Calculated properties

formula & case & method & remark & coverage-induced change in adsorption energy from the clean surface (positive if weaker) [eV] \\
\hline
MoO2(acac)2 adsorbed on Mo(110) precovered with 4.6 NH per nm² & 1.75 nm² cell, acac: acetylacetonate & optB88-vdW//rev-vdW-DF2 & the same calculation in rev-vdW-DF2 missed its lab check on clean surfaces; an adsorbed state may be short-lived & 0.46 \\